First-principles data

PBEsol+D3(BJ) predicts that an Au dopant on an Al site in zinc-blende AlN (1 in every 16 substituted) has a net spin moment of the cell of 2 μB and a largest spin moment on one atom of 0.511 μB.

PBEsol0 gives a Lu dopant on a Sr site in tetragonal TiSrO$_3$ (I4/mcm) (1 in every 8 substituted) (remark: doubtful) a net spin moment of the cell of 0.500 μB and a largest spin moment on one atom of 0.067 μB.

optB88-vdW gives a vanadium dopant on a Si site in tetragonal SiS$_2$ (1 in every 8 substituted) a net spin moment of the cell of 1 μB and a largest spin moment on one atom of 1.007 μB.

DFT (r2SCAN) gives a neutral O vacancy (next to 1 Al and 1 Fe) in AlFeSr$_2$O$_6$ (P4/mmm) (cell size N$_{atoms}$ = 40) (remark: doubtful) a net spin moment of the cell of 14.26 μB.

r2SCAN+rVV10 predicts that a Bi dopant on a Te site in Ga$_3$InTeSe$_3$ (P3m1) (1 in every 4 substituted) (remark: doubtful: the moment doesn't fit the electron count, so bands are partly filled on this k-mesh) has a net spin moment of the cell of 0.556 μB and a largest spin moment on one atom of 0.105 μB.

SOGGA11 predicts that a neutral Ge vacancy (site 3 of 7) in Sn7Ge7Si2 (P3m1) (48-atom cell) has a net spin moment of the cell of 0.000 μB and a largest spin moment on one atom of 0.000 μB.

rVV10 gives a neutral native B interstitial in r-BN (R3m) (cell size N$_{atoms}$ = 64) a net spin moment of the cell of 1 μB and a largest spin moment on one atom of 0.169 μB.

AM05 gives a K dopant on a Sr site in SrLiBO$_3$ (P2$_1$/c) (1 in every 4 substituted) a net spin moment of the cell of 0.971 μB and a largest spin moment on one atom of 0.131 μB.

PBEsol+SOC gives Cd substituting for V in Ca3VN3 (Cmcm) (1 in 4) a net spin moment of the cell of 0.998 μB, a largest spin moment on one atom of 0.388 μB and a largest orbital moment on one atom, in size of 0.006 μB.

DFT (r2SCAN) predicts that a S dopant on an O site (site 1 of 2) in TaInNi$_2$O$_6$ (R3) (1 in every 24 substituted) has a net spin moment of the cell of 0.000 μB and a largest spin moment on one atom of 1.644 μB.

TASK predicts that a C dopant on a N site (site 4 of 4) in AlGa$_3$N$_4$ (R3m) (1 in every 16 substituted) has a net spin moment of the cell of 0.995 μB and a largest spin moment on one atom of 0.312 μB.

r2SCAN+rVV10 gives a Mn dopant on a Li site (site 1 of 3) in TaLi$_7$O$_6$ (R3) (1 in every 14 substituted) a net spin moment of the cell of 4 μB and a largest spin moment on one atom of 4.231 μB.

rVV10 gives a neutral Se vacancy (site 2 of 5) in SnHf$_2$SSe$_5$ (P3m1) (cell size N$_{atoms}$ = 36) (remark: doubtful: the moment doesn't fit the electron count, so bands are partly filled on this k-mesh) a net spin moment of the cell of 1.111 μB and a largest spin moment on one atom of 0.135 μB.

DFT (r2SCAN) predicts that V substituting for Ge in CaMnGe2O7 (C2) (1 in 6) has a net spin moment of the cell of 10 μB and a largest spin moment on one atom of 3.386 μB.

DFT (r2SCAN) gives a neutral Cu vacancy in CuSrF$_4$ (I4/mcm) (cell size N$_{atoms}$ = 24) (remark: doubtful) a net spin moment of the cell of 3 μB.

DFT (r2SCAN) predicts that a Re dopant on an Y site in wakefieldite (VYO$_4$) (1 in every 8 substituted) (remark: doubtful) has a net spin moment of the cell of 2 μB and a largest spin moment on one atom of 1.556 μB.

TASK predicts that a Bi dopant on a Si site in CdNa$_2$SiSe$_4$ (I-4) (1 in every 4 substituted) has a net spin moment of the cell of 0.994 μB and a largest spin moment on one atom of 0.149 μB.

r2SCAN+D3(BJ) predicts that a neutral As vacancy (4-fold site) in Al$_3$B$_3$P$_4$As$_2$ (P3m1) (cell size N$_{atoms}$ = 48) has a net spin moment of the cell of 1 μB and a largest spin moment on one atom of 0.344 μB.

MVS predicts that Zn substituting for Al (site 1 of 2) in ScInAl2N4 (Pmm2) (1 in 8) (remark: doubtful) has a net spin moment of the cell of 0.479 μB and a largest spin moment on one atom of 0.065 μB.

DFT (PBEsol) predicts that a neutral Sn vacancy (site 1 of 2) in Sn$_3$SiO$_8$ (Immm) (cell size N$_{atoms}$ = 36) has a net spin moment of the cell of 4 μB and a largest spin moment on one atom of 0.547 μB.

DFT (PBEsol) gives a C dopant on an As site (site 1 of 2) in CaAsSe$_3$ (P1) (1 in every 6 substituted) a net spin moment of the cell of 1 μB and a largest spin moment on one atom of 0.223 μB.

r2SCAN+D3(BJ) gives a neutral Br vacancy in NbCl$_2$BrI (Immm) (cell size N$_{atoms}$ = 30) a net spin moment of the cell of 3 μB and a largest spin moment on one atom of 0.674 μB.

MS0 predicts that a N dopant on an O site (site 5 of 5) in Bi$_2$Cs$_2$O$_5$ (P1) (dopant: N, 20%) (remark: doubtful) has a net spin moment of the cell of 0.280 μB and a largest spin moment on one atom of 0.107 μB.

DFT (PBEsol) gives a Sb dopant on a Zn site in ZnHgMg$_2$S$_4$ (I-42m) (1 in every 5 substituted) (remark: doubtful: the moment doesn't fit the electron count, so bands are partly filled on this k-mesh) a net spin moment of the cell of 0.750 μB and a largest spin moment on one atom of 0.128 μB.